A neutral Ba-on-La antisite defect in BaLaPd2Sb2 (P-3m1, #164) (24-atom cell, from the pure elements) was studied in r²SCAN+SOC (remark: doubtful: it includes the strain energy of another functional's geometry), where its E_form equals 1.15 eV.